Calculated properties

| formula | symmetry | theory | net magnetization [μ_B/atom] |
|---|---|---|---|
| ReO<sub>2</sub>F | Cmmm, No. 65 | r²SCAN+rVV10 | 0.0 |
| Nb<sub>2</sub>CO<sub>7</sub> | Amm2, No. 38 | r²SCAN | 0.0 |
| K<sub>2</sub>MgPd<sub>2</sub> | P2<sub>1</sub>/m, No. 11 | r²SCAN | 0.0 |
| PdCd<sub>4</sub> | Im-3m, No. 229 | r²SCAN | 0.0 |
| ScInSb<sub>2</sub>O<sub>6</sub> | R3, No. 146 | r²SCAN+rVV10 | 0.0 |
| Mg<sub>5</sub>CuHg<sub>3</sub> | I4mm, No. 107 | r²SCAN | 0.0 |
| LaIrSi<sub>2</sub>P | I4mm, No. 107 | r²SCAN+rVV10 | 0.0 |
| ScMo<sub>3</sub>C<sub>4</sub> | P-3m1, No. 164 | PBE | 0.0 |
| Tc<sub>5</sub>ZnGa<sub>3</sub>Si<sub>6</sub> | C2, No. 5 | r²SCAN | 0.0 |
| Sr<sub>5</sub>Hg<sub>7</sub>Ti<sub>12</sub>O<sub>36</sub> | P-1, No. 2 | r²SCAN | 0.0 |
| indium(III) sulfide (In<sub>2</sub>S<sub>3</sub>) | Pm, No. 6 | HSE06 | 0.0 |
| PbGaO(BO<sub>3</sub>) | Pnma, No. 62 | r²SCAN+rVV10 | 0.0 |
| rutile TiO2 | P42/mnm | r²SCAN | 0.0 |
| Ti<sub>2</sub>O<sub>3</sub>F | P4/mmm, No. 123 | PBEsol | 0.0 |
| MgIr2In | Fm-3m | r²SCAN | 0.0 |
| ScRhPd<sub>4</sub>H<sub>4</sub> | Cmmm, No. 65 | r²SCAN | 0.0 |